| Formula | Space group | Theory | Result |
|---|---|---|---|
| ordered Cd0.5Hg0.5S | P3m1, trigonal | DFT-PBEsol | minimum optical phonon frequency ω_min at the Γ point (imaginary modes negative) 32.76 cm-1 |
| KGaAsH | P3m1 | DFT (r2SCAN) | ρ_calc 3.611 g/cc; mean nearest-neighbour distance 2.081 Å; length of lattice vector a 4.059 Å; length of lattice vector c 5.955 Å; mean bond length between the K site and its 3 nearest neighbours 2.576 Å |